Computed values

LDA predicts that NbMo2Si6 [C222] has a density of states within about 0.2 eV of the Fermi level of 0.287 states/eV per atom.